Calculated properties

Crystal & Space group & Functional & Mean atomic volume [Å³ per atom] \\
\hline
CdYCu & P-62m & r²SCAN & 20.7 \\